Calculated properties

rVV10 predicts that C14H8S2 (P21/c) (at 8 GPa) (remark: doubtful: the cell isn't fully relaxed) has an effective mass of electrons of 1.15 m₀.
hybrid DFT (HSE06) gives Rb<sub>2</sub>TeBr<sub>2</sub>Cl<sub>2</sub>I<sub>2</sub> (C2/m) (remark: doubtful) an effective mass of electrons of 0.64 m₀.
DFT-LDA gives LiTlO (C2/m) an effective mass of electrons of 0.35 m₀.
DFT (PBEsol) gives ordered In<sub>0.25</sub>Sc<sub>0.125</sub>Al<sub>0.625</sub>N (Cm) an effective mass of electrons of 0.27 m₀.
DFT-LDA predicts that K<sub>3</sub>Ba<sub>6</sub>SbAs<sub>2</sub>O<sub>3</sub> (C2/m) has an effective mass of electrons of 0.12 m₀.
mBJ predicts that theta-aluminium oxide (C2/m) (+3.6% uniaxial strain parallel to [100]) has an effective mass of electrons of 0.43 m₀.
r2SCAN-L gives HgO (P3221) (+1.5% biaxial strain in the (10-10) plane, other dimensions held) an effective mass of electrons of 1.67 m₀.
PBEsol+D3(BJ) predicts that dicalcium stannate (Ca<sub>2</sub>SnO<sub>4</sub>) (Pbam) ((010) plane strained biaxially by +3%, remaining dimensions unchanged) has an effective mass of electrons of 0.35 m₀.
HSE06+D3(BJ) predicts that C11H17NO3 (P1) (+1.5% uniaxial strain along [001]) (remark: doubtful) has an effective mass of electrons of 4.29 m₀.
LMBJ gives CaZnCdWO<sub>6</sub> (R3) (remark: doubtful) an effective mass of electrons of 3.05 m₀.
DFT (PBEsol) predicts that MgGa<sub>2</sub>S<sub>2</sub>Se<sub>2</sub> (P1) has an effective mass of electrons of 0.21 m₀.
DFT (PBEsol) predicts that BaSCl (C2/m) has an effective mass of electrons of 0.83 m₀.